DFT results

crystal	symmetry	case	method	remark	calculated VBM–CBM gap [eV]
aluminum orthoarsenate (AlAsO4)	P3_121	-	r2SCAN	-	5.02
RbH2I3	P-1	-	r²SCAN+rVV10	-	4.16
CuGaxB1−xSe2 (x = 0.75)	I-42d	substitutionally disordered alloy	HSE06	-	1.63
Sb1.5In0.5S3	Pnma	random alloy	HSE06	The cell didn't keep the structure that is given, since its atoms moved up to 1.0 Å from their sites, the atoms of one kind of site moved 0.91 Å together and it was strained by 12%, so its values are those of a distorted form	1.87
CaVxSn1−xO3 (x = 0.75)	Pnma	substitutionally disordered alloy	HSE06	-	2.08
Ca(CrxAl1−x)2O4 (x = 0.75)	Pnma	substitutionally disordered alloy	HSE06	-	4.68
Al3.5Ru0.5C3	R-3m	substitutionally disordered alloy	HSE06	-	0.61
corundum-type Mg4Ta2O9	-	-	r2SCAN	-	4.85